Computed values

NiIn6Bi2 [P-62m]; N12 (remark: doubtful: it includes the strain energy of another functional's geometry); ΔH_f: 0.0 eV atom⁻¹
Y6Au5Sn [Cmmm]; DFT-HSE06; density of electronic states g(E) within roughly 0.4 eV on either side of the Fermi level: 0.477 states/eV per atom
Zr3TaSe7Te [Cm], neutral Zr interstitial, 36-atom cell, from the pure elements; r2SCAN+D3(BJ); energy of formation: -2.0 eV
YBr3 [R-3]; HSE06+D3(BJ); theoretical direct band gap: 5.258 eV; harmonic mean of the directional hole effective masses: 1.073 m0
HfTeSe4, 2D sheet; AM05; electron affinity (EA): 4.6 eV
In9GaSn2 [P4/mmm], neutral indium antisite on the tin site (InSn), 24-atom simulation cell, with respect to the elemental phases; DFT-HSE06 (remark: doubtful: it includes the strain energy of another functional's geometry); energy of formation: -0.1 eV
La3CuSnSe7 [P63], bismuth-on-selenium substitution (BiSe) (site 1 of 3), 1 out of 14; DD-r2SCANH; theoretical largest spacing between adjacent energy levels near the Fermi level: 1.377 eV; theoretical energy of the lowest unoccupied state relative to the highest occupied state: 0.000 eV; net spin magnetic moment per cell: 1 μ_B; highest spin magnetic moment among all atomic sites: 0.302 μ_B
RuCo6 [R-3m]; PET-OMat-S (machine-learned potential); Voigt–Reuss–Hill shear modulus: 102.5 GPa; Young's modulus (Voigt–Reuss–Hill average): 259.9 GPa; elastic modulus C11: 365.5 GPa; elastic modulus C12: 129.1 GPa; elastic modulus C13: 81.69 GPa; elastic modulus C33: 362.6 GPa
K2AlH5 [P4/mmm], neutral Cu interstitial, 32-atom cell, from the pure elements; r2SCAN+D3(BJ); energy of formation: 2.4 eV
BaZrSiO5 [C2/c], potassium-on-barium substitution (KBa), 1 out of 4; DFT-HSE06; theoretical largest spacing between adjacent energy levels near the Fermi level: 5.050 eV; theoretical energy of the lowest unoccupied state relative to the highest occupied state: 0.000 eV; net spin magnetic moment per cell: 1 μ_B; highest spin magnetic moment among all atomic sites: 0.181 μ_B
Sr2InSn [P21/m], La substituting for Sr (next to 4 In and 3 Sn), 1 in 16; DFT-r2SCAN; a-axis lattice constant: 6.619 Å; b lattice parameter: 4.661 Å; lattice parameter c: 9.630 Å; average distance from the dopant site to its 7 nearest neighbors: 3.453 Å; change in cell volume per atom: -0.580 %
Co5NiS8 [F-43m], gold-on-nickel substitution (AuNi), 1 out of 4; BEEF-vdW; substitution energy E_sub: 1.3 eV
Y4P3Sb [Cmmm]; PET-MAD-S 1.6 (machine-learned potential); V/N: 25 Å^3/atom
Ga2Al3N5 [R3m], neutral N interstitial, 40-atom cell; DFT-PBEsol; net spin magnetic moment per cell: 1 μ_B; highest spin magnetic moment among all atomic sites: 0.369 μ_B
silicon disulfide (SiS2) [P21/c], bismuth-on-silicon substitution (BiSi), 1 out of 12; r2SCAN+D4; theoretical largest spacing between adjacent energy levels near the Fermi level: 2.326 eV; theoretical energy of the lowest unoccupied state relative to the highest occupied state: 0.496 eV
LaIr2CoAl4 [R-3m], rhodium-on-iridium substitution (RhIr), 1 out of 8; DFT-r2SCAN; density of electronic states g(E) within roughly 0.4 eV on either side of the Fermi level: 0.398 states/eV per atom